Simulation summary

- NiCo7Fe8 [P4/mmm], (110) slab: r²SCAN surface energy 2.52 J/m2
- RuFe2Te3Se3 [Pmn21], (010) slab, no spin: r²SCAN+rVV10 surface energy 1.45 J/m2
- AlGaRu [Fdd2], (010) slab: r²SCAN surface energy 1.93 J/m2
- Al3Ga5Zn4O16 [R-3m], (11-20) slab: r²SCAN surface energy 1.80 J/m2
- BiSc4O5 [I-4m2], (101) surface: r²SCAN surface energy 0.64 J/m2
- HgGeS [P21/m], (100) surface: r²SCAN+rVV10 surface energy 0.28 J/m2
- Ag2Ti2O10AsP [Pna21], (011) slab: r²SCAN+rVV10 (remark: may be polar) surface energy 1.09 J/m2
- Bi4As3Te [Pm], (10-2) slab: r²SCAN+rVV10 surface energy 0.41 J/m2
- TiSi15C16 [P3m1], (10-11) slab: r²SCAN (remark: may be polar) surface energy 3.35 J/m2
- Sn3Ti5 [P63/mcm], (10-11) slab: r²SCAN surface energy 1.67 J/m2
- orthorhombic silver indium sulfide, (011) slab: r²SCAN surface energy 0.45 J/m2
- Ru2ScSb [Fm-3m], (110) slab: GGA-PBEsol surface energy 1.92 J/m2
- Sr2K5O2 [P4/mmm], (001) slab: r²SCAN surface energy 0.07 J/m2
- Tl3TeO6 [R3], (11-20) slab: r²SCAN (remark: perhaps lowered by a distortion) surface energy 0.36 J/m2
- CuNi6O12 [I41/amd], (001) surface: r²SCAN surface energy 0.95 J/m2
- Ni3CuO4 [Cmmm], (021) slab: r²SCAN+U surface energy 1.13 J/m2